Calculated properties

1. LuLi2Ag3 in P-3m1, no. 164: HSE06 energy of formation -0.17 eV/atom
2. ZnPb3Se4 in Pm-3m, no. 221: optB88-vdW (remark: doubtful: it includes the strain energy of another functional's geometry) energy of formation -0.48 eV/atom